| crystal | system | method | remark | result |
|---|---|---|---|---|
| twin boundary on the (31-41) plane of hcp Ti | - | PBEsol + Landauer transport | the same calculation in r2SCAN missed its lab check; may depend on the cell's size; its magnetic state is unsure | specific resistance (resistance × area) 2.71 fΩ m²; mean electron reflectance 63.0 %; Landauer conductance per unit cross-sectional area 0.2326 ×10¹⁵ S/m² |
| asymmetric 64° grain boundary (-2 1 -15)/(6 -3 5) in D022 Al3Ti | - | r2SCAN + Landauer transport | this method missed its lab check on pure metals' clean boundaries; a form of nearly equal energy has another resistance | specific resistance (resistance × area) 2.88 fΩ m²; mean electron reflectivity seen from the (-2 1 -15) grain 58.9 %; mean electron reflectivity seen from the (6 -3 5) grain 60.5 %; Landauer conductance per unit cross-sectional area 0.2076 ×10¹⁵ S/m² |
| asymmetric 35.4° grain boundary (1 -4 1)/(-11 -4 5) (Σ27) in fcc Ag | - | LAK + Landauer transport | the same calculation in r2SCAN missed its lab check | specific resistance (resistance × area) 0.152 fΩ m²; mean electron reflectivity seen from the (1 -4 1) grain 11.9 %; mean electron reflectivity seen from the (-11 -4 5) grain 11.6 %; Landauer conductance per unit cross-sectional area 0.7711 ×10¹⁵ S/m² |
| metal-to-metal interface of fcc Ir(001) with an interfacial O dose of 15.2 × 10¹⁴ at/cm² | lower layer first, close-packed rows parallel | r2SCAN + Landauer transport | this method missed its lab check on sharp joins of pure metals; an idealized interface; a lower structure may exist | specific resistance (resistance × area) 0.953 fΩ m²; mean electron reflectance 65.8 %; Landauer conductance per unit cross-sectional area 0.6902 ×10¹⁵ S/m² |
| Σ21 (541)[-111] symmetric tilt grain boundary in bcc Ta | - | r2SCAN + Landauer transport | this method missed its lab check | specific resistance (resistance × area) 0.575 fΩ m²; mean electron reflectance 49.7 %; Landauer conductance per unit cross-sectional area 0.8637 ×10¹⁵ S/m² |
| the Σ53 (6-41)[11-2] symmetric tilt grain boundary in bcc Mo | - | LAK + Landauer transport | the same calculation in r2SCAN missed its lab check | specific resistance (resistance × area) 0.835 fΩ m²; mean electron reflectance 48.9 %; Landauer conductance per unit cross-sectional area 0.5857 ×10¹⁵ S/m² |
| CsCl-type NiAl Σ3 (441)/(225)[1-10] asymmetric tilt boundary | - | LAK + Landauer transport | the same calculation in r2SCAN missed its lab check on pure metals' clean boundaries; a lower structure may exist | specific resistance (resistance × area) 0.756 fΩ m²; mean electron reflectivity seen from the (441) grain 44.2 %; mean electron reflectivity seen from the (225) grain 43.5 %; Landauer conductance per unit cross-sectional area 0.5804 ×10¹⁵ S/m² |
| the bcc Mo(110) / Os2Al3-type Os2Al3(110) junction | listed from the bottom up, matched at 13:3 surface cells, strained by up to 1.9%, each crystal's close-packed rows turned from the last one's by 2° | LAK + Landauer transport | the same calculation in r2SCAN missed its lab check on sharp joins of pure metals; an idealized interface | specific resistance (resistance × area) 2.95 fΩ m²; average reflection probability R for electrons incident from the lower Mo side 78.9 %; averaged electron reflection probability from the overlying Os2Al3 side 57.2 %; Landauer conductance per unit cross-sectional area 0.2305 ×10¹⁵ S/m² |
| (314) twin boundary in WSi2 with the C11b structure | - | PBEsol + Landauer transport | the same calculation in r2SCAN missed its lab check on pure metals' clean boundaries; may not be converged; sensitive to the cell, as the crystal has few channels | specific resistance (resistance × area) 7.84 fΩ m²; mean electron reflectance 55.5 %; Landauer conductance per unit cross-sectional area 0.07080 ×10¹⁵ S/m² |
| Σ13 (0001) twist grain boundary in hcp Ru | - | LAK + Landauer transport | the same calculation in r2SCAN missed its lab check | specific resistance (resistance × area) 0.615 fΩ m²; mean electron reflectance 51.0 %; Landauer conductance per unit cross-sectional area 0.8297 ×10¹⁵ S/m² |
| the Σ35 (513)[11-2] symmetric tilt grain boundary in bcc W | - | r2SCAN + Landauer transport | this method missed its lab check | specific resistance (resistance × area) 1.34 fΩ m²; mean electron reflectance 52.8 %; Landauer conductance per unit cross-sectional area 0.3950 ×10¹⁵ S/m² |
| the Σ3 (110)/(114)[1-10] asymmetric tilt grain boundary in rock-salt TaC | - | LAK + Landauer transport | the same calculation in r2SCAN missed its lab check on pure metals' clean boundaries | specific resistance (resistance × area) 1.64 fΩ m²; mean electron reflectivity seen from the (110) grain 64.1 %; mean electron reflectivity seen from the (114) grain 62.7 %; Landauer conductance per unit cross-sectional area 0.3876 ×10¹⁵ S/m² |
| CsCl-structure RhAl(110) / 7-plane N-terminated rock-salt TaN(111) / CsCl-structure RhAl(110) | stack listed bottom to top, 8:12:8 surface unit cells, maximum strain 2.9%, twist between close-packed rows of successive crystals 7° then 7° | LAK + Landauer transport | the same calculation in r2SCAN missed its lab check on sharp joins of pure metals; an idealized interface; a layer is distorted or partly rebuilt | specific resistance (resistance × area) 17.2 fΩ m²; mean electron reflectance 86.9 %; Landauer conductance per unit cross-sectional area 0.05048 ×10¹⁵ S/m² |
| the Σ11 (554)/(-1-18)[1-10] asymmetric tilt grain boundary in fcc Cu | - | r2SCAN + Landauer transport | this method missed its lab check; may depend on the cell's size; the boundary changed form in its last relaxation | specific resistance (resistance × area) 0.154 fΩ m²; mean electron reflectivity seen from the (554) grain 14.5 %; mean electron reflectivity seen from the (-1-18) grain 15.0 %; Landauer conductance per unit cross-sectional area 0.9542 ×10¹⁵ S/m² |
| the (10-14)[1-210] symmetric tilt grain boundary in hcp Zr | - | LAK + Landauer transport | the same calculation in r2SCAN missed its lab check; may include another fault beside the boundary; may depend on the cell's size; the boundary changed form in its last relaxation | specific resistance (resistance × area) 2.97 fΩ m²; mean electron reflectance 62.0 %; Landauer conductance per unit cross-sectional area 0.2088 ×10¹⁵ S/m² |
| the asymmetric 46.4° grain boundary (12 -11 5)/(16 -3 -5) (Σ29) in fluorite CoSi2 | - | PBEsol + Landauer transport | the same calculation in r2SCAN missed its lab check on pure metals' clean boundaries; a lower structure may exist; may not be converged | specific resistance (resistance × area) 1.93 fΩ m²; mean electron reflectivity seen from the (12 -11 5) grain 61.2 %; mean electron reflectivity seen from the (16 -3 -5) grain 60.8 %; Landauer conductance per unit cross-sectional area 0.3169 ×10¹⁵ S/m² |